Computed values

ZrZn3 (0001) surface (P63/mmc), 10.8 Å thin film | HSE06 hybrid DFT | work function: 3.76 eV
MoCu4 (1 1 0) surface (I4/mmm), 7.2 Å thin film | r2SCAN meta-GGA | density of states within about 0.2 eV of the Fermi level: 0.584 states/eV per atom
VSn2, (0001) film, about 7 Å thick | TASK (remark: doubtful) | work function: 3.96 eV
TiVMo2N4 (P3m1), Sn incorporated on the vanadium sublattice (Sn(V)), 1 out of 4 | r2SCAN meta-GGA | lattice constant a: 2.861 Å | lattice constant c: 11.14 Å | mean distance from the doped site to its 6 nearest neighbours: 2.217 Å | change in volume per atom: 3.045 %